Computed values

Crystal, Symmetry, System, Functional, Result
FeCoPt2, I4/mmm, "double counting: fixed, kelvin: 600", "r²SCAN+DMFT at 600 K with a fixed double counting, paramagnetic", charge gap of the paramagnetic DMFT solution 0.0 eV
Ga2Nb3S6, R32, -, "PBEsol+DMFT at 600 K with a fixed double counting, paramagnetic", charge gap of the paramagnetic DMFT solution 0.0 eV; DMFT mass enhancement 1/Z 1.10; DMFT Sommerfeld coefficient per mole of formula units 7.6 mJ/(mol K²); max. local √⟨m_z²⟩ (DMFT) 1.69 μ_B; largest long-lived local moment along one axis in paramagnetic DMFT 0.11 μ_B
Zr8CoPd8Pb7Bi, R3m, "double counting: fixed, bands: r2scan, kelvin: 600", "r²SCAN+DMFT at 600 K with a fixed double counting, paramagnetic", charge gap of the paramagnetic DMFT solution 0.0 eV; largest long-lived local moment along one axis in paramagnetic DMFT 1.00 μ_B; max. local √⟨m_z²⟩ (DMFT) 1.50 μ_B
Nb7Mn4Pd2, C2/m, "double counting: fixed, bands: r2scan, kelvin: 600", "r²SCAN+DMFT at 600 K with a fixed double counting, paramagnetic", charge gap of the paramagnetic DMFT solution 0.0 eV; largest long-lived local moment along one axis in paramagnetic DMFT 1.40 μ_B; max. local √⟨m_z²⟩ (DMFT) 2.47 μ_B
Ge2ReO6, P-31m, "double counting: following, kelvin: 600", "r²SCAN+DMFT at 600 K, paramagnetic", charge gap of the paramagnetic DMFT solution 1.9 eV; largest long-lived local moment along one axis in paramagnetic DMFT 2.69 μ_B; max. local √⟨m_z²⟩ (DMFT) 2.89 μ_B
tulameenite (FePt2Cu), -, "double counting: fixed, bands: r2scan, kelvin: 600", "r²SCAN+DMFT at 600 K with a fixed double counting, paramagnetic", charge gap of the paramagnetic DMFT solution 0.0 eV; largest long-lived local moment along one axis in paramagnetic DMFT 2.78 μ_B; max. local √⟨m_z²⟩ (DMFT) 2.95 μ_B
Hg6Ti2VS6, R-3, "double counting: fixed, bands: r2scan, kelvin: 600", "r²SCAN+DMFT at 600 K with a fixed double counting, paramagnetic", charge gap of the paramagnetic DMFT solution 0.0 eV
Co9Si, Imma, "double counting: fixed, bands: pbesol, kelvin: 600", "PBEsol+DMFT at 600 K with a fixed double counting, paramagnetic", charge gap of the paramagnetic DMFT solution 0.0 eV; DMFT mass enhancement 1/Z 3.39; DMFT Sommerfeld coefficient per mole of formula units 372.3 mJ/(mol K²); largest long-lived local moment along one axis in paramagnetic DMFT 1.26 μ_B; max. local √⟨m_z²⟩ (DMFT) 1.76 μ_B
Pd13S2, P-1, -, "PBEsol+DMFT at 600 K with a fixed double counting, paramagnetic", charge gap of the paramagnetic DMFT solution 0.0 eV; DMFT mass enhancement 1/Z 1.09; DMFT Sommerfeld coefficient per mole of formula units 22.8 mJ/(mol K²); max. local √⟨m_z²⟩ (DMFT) 0.73 μ_B; largest long-lived local moment along one axis in paramagnetic DMFT 0.05 μ_B
Ni2Pd3, I4/mmm, -, "PBEsol+DMFT at 600 K with a fixed double counting, paramagnetic", charge gap of the paramagnetic DMFT solution 0.0 eV; DMFT mass enhancement 1/Z 1.92; DMFT Sommerfeld coefficient per mole of formula units 62.4 mJ/(mol K²); max. local √⟨m_z²⟩ (DMFT) 1.08 μ_B; largest long-lived local moment along one axis in paramagnetic DMFT 0.51 μ_B
MnZn2As2, P42/nmc, -, "r²SCAN+DMFT at 600 K with a fixed double counting, paramagnetic", charge gap of the paramagnetic DMFT solution 0.0 eV; max. local √⟨m_z²⟩ (DMFT) 4.12 μ_B; largest long-lived local moment along one axis in paramagnetic DMFT 4.03 μ_B
YFe2BeSi, I4mm, "double counting: fixed, bands: r2scan, kelvin: 600", "r²SCAN+DMFT at 600 K with a fixed double counting, paramagnetic", charge gap of the paramagnetic DMFT solution 0.0 eV
Mn5B3, I4/mcm, "double counting: fixed, bands: r2scan, kelvin: 600", "r²SCAN+DMFT at 600 K with a fixed double counting, paramagnetic", charge gap of the paramagnetic DMFT solution 0.0 eV; largest long-lived local moment along one axis in paramagnetic DMFT 0.90 μ_B; max. local √⟨m_z²⟩ (DMFT) 2.13 μ_B
IrV2O6, P42/mnm, "double counting: following, bands: r2scan, kelvin: 600", "r²SCAN+DMFT at 600 K, paramagnetic", charge gap of the paramagnetic DMFT solution 0.0 eV; largest long-lived local moment along one axis in paramagnetic DMFT 0.43 μ_B; max. local √⟨m_z²⟩ (DMFT) 1.52 μ_B
YCo2Cu3, Pmma, "u: 7.8, j: 0.93, double counting: fixed, bands: r2scan, kelvin: 600", "r²SCAN+DMFT at 600 K with U = 7.8 eV, J = 0.93 eV and a fixed double counting, paramagnetic", charge gap of the paramagnetic DMFT solution 0.0 eV; largest long-lived local moment along one axis in paramagnetic DMFT 0.60 μ_B; max. local √⟨m_z²⟩ (DMFT) 1.47 μ_B
FeCo2Pd2Pt, Amm2, "double counting: fixed, bands: pbesol, kelvin: 600", "PBEsol+DMFT at 600 K with a fixed double counting, paramagnetic", charge gap of the paramagnetic DMFT solution 0.0 eV; largest long-lived local moment along one axis in paramagnetic DMFT 2.86 μ_B; max. local √⟨m_z²⟩ (DMFT) 3.00 μ_B
TiMnFe4, F-43m, "double counting: fixed, bands: r2scan, kelvin: 600", "r²SCAN+DMFT at 600 K with a fixed double counting, paramagnetic", charge gap of the paramagnetic DMFT solution 0.0 eV; largest long-lived local moment along one axis in paramagnetic DMFT 3.41 μ_B; max. local √⟨m_z²⟩ (DMFT) 3.61 μ_B
HfNbC2, R-3m, -, "r²SCAN+DMFT at 600 K with a fixed double counting, paramagnetic", charge gap of the paramagnetic DMFT solution 0.0 eV; DMFT mass enhancement 1/Z 1.04; DMFT Sommerfeld coefficient per mole of formula units 3.0 mJ/(mol K²); max. local √⟨m_z²⟩ (DMFT) 1.64 μ_B; largest long-lived local moment along one axis in paramagnetic DMFT 0.06 μ_B
KCo2N2, I4/mcm, "double counting: fixed, bands: pbesol, kelvin: 600", "PBEsol+DMFT at 600 K with a fixed double counting, paramagnetic", charge gap of the paramagnetic DMFT solution 0.0 eV; DMFT mass enhancement 1/Z 1.72; DMFT Sommerfeld coefficient per mole of formula units 27.2 mJ/(mol K²); largest long-lived local moment along one axis in paramagnetic DMFT 0.42 μ_B; max. local √⟨m_z²⟩ (DMFT) 1.60 μ_B
Ti3V2N5, P63/mmc, "double counting: following, bands: pbesol, kelvin: 600", "PBEsol+DMFT at 600 K, paramagnetic", charge gap of the paramagnetic DMFT solution 0.0 eV
La2FeSn4, Amm2, "double counting: fixed, bands: r2scan, kelvin: 600", "r²SCAN+DMFT at 600 K with a fixed double counting, paramagnetic", charge gap of the paramagnetic DMFT solution 0.0 eV; largest long-lived local moment along one axis in paramagnetic DMFT 1.57 μ_B; max. local √⟨m_z²⟩ (DMFT) 2.20 μ_B
YZr2NbFe8, P-4m2, "double counting: fixed, bands: r2scan, kelvin: 600", "r²SCAN+DMFT at 600 K with a fixed double counting, paramagnetic", charge gap of the paramagnetic DMFT solution 0.0 eV; largest long-lived local moment along one axis in paramagnetic DMFT 0.89 μ_B; max. local √⟨m_z²⟩ (DMFT) 2.01 μ_B
MgTi2O4, R3m, "double counting: following, bands: r2scan, kelvin: 600", "r²SCAN+DMFT at 600 K, paramagnetic", charge gap of the paramagnetic DMFT solution 0.0 eV; largest long-lived local moment along one axis in paramagnetic DMFT 0.49 μ_B; max. local √⟨m_z²⟩ (DMFT) 1.34 μ_B
Zr2Nb2C3, C2/m, -, "r²SCAN+DMFT at 600 K with a fixed double counting, paramagnetic", charge gap of the paramagnetic DMFT solution 0.0 eV; DMFT mass enhancement 1/Z 1.05; DMFT Sommerfeld coefficient per mole of formula units 5.1 mJ/(mol K²); max. local √⟨m_z²⟩ (DMFT) 1.66 μ_B; largest long-lived local moment along one axis in paramagnetic DMFT 0.08 μ_B